vacant O site near the boundary between non-crystalline Al₂O₃ and non-crystalline InGa₃Zn₂O₈ (a-Al₂O₃ side, 4.0 Å from interface 2, site with 3 Al nearest neighbors) was studied in DFT-HSE06 (remark: one site in one model; a metastable level; this method missed its lab check), where its thermodynamic transition level ε(+1/0) relative to the valence band maximum of amorphous InGa₃Zn₂O₈ equals 2.79 eV, its trap depth below the conduction band of amorphous InGa₃Zn₂O₈, +1/0 transition equals 0.07 eV, its thermodynamic transition level ε(+1/0) relative to the valence band maximum of amorphous Al₂O₃ equals 2.48 eV and its trap depth below the conduction band of amorphous Al₂O₃, +1/0 transition equals 2.96 eV.